Ag2In2Se3Te (C2), Br substituting for Te, 1 in 4 / GGA-PBEsol / calculated energy of the lowest unoccupied state relative to the highest occupied state: 0.000 eV
HgO (P3221), Ir substituting for Hg, 16.7% Ir / r²SCAN / calculated energy of the lowest unoccupied state relative to the highest occupied state: 0.000 eV